| compound | case | method | remark | result |
|---|---|---|---|---|
| amorphous Si3N4 with 4.3 NH2 and 4.3 NH per nm² | reaction C2F3O2* + H2 → CF3COOH + H* at a full inhibitor layer of CF3COOH (bound by CF3COOH + NH2* → C2O2F3* + NH3; 3.4 per nm²), 1.16 nm² cell | r2SCAN+rVV10 | its edge-sharing tetrahedra may be unusually reactive; one patch of a glass that a learned potential made; the slab has a lower form | length of the new H-Si bond in the product 1.47 Å |
| InMe3 adsorbed on TiN(111), with a full layer of O in the places of the next N, and H on one O in three | coverage 1.08 per nm², intact | r2SCAN+rVV10 | an idealized termination | closest bonding distance of adsorbate In to surface O 2.34 Å; maximum adsorption-induced In–C bond length change 0.024 Å |